SiSn (P6_3mc, No. 186) by HSE06 => calculated Eg^dir 0.693 eV